{"formula": "Ag2GeTe3", "sg": "Cmc21, no. 36", "xc": "DFT-r2SCAN", "Γ-point frequency of the computational cell's topmost phonon branch [cm-1]": 232.4}
{"formula": "CdSe", "sg": "C2/m", "xc": "PET-OMAD-S (machine-learned potential)", "Γ-point frequency of the computational cell's topmost phonon branch [cm-1]": 156.6}
{"formula": "ScNi3B2", "sg": "P6/mmm", "xc": "PET-OMat-S (machine-learned potential)", "Γ-point frequency of the computational cell's topmost phonon branch [cm-1]": 684.5}
{"formula": "Se2I2BrCl", "sg": "P1, no. 1", "xc": "rVV10", "Γ-point frequency of the computational cell's topmost phonon branch [cm-1]": 306.4, "excess enthalpy over a mechanical mixture of P1 SeICl and P1 SeIBr [meV/atom]": 0.288}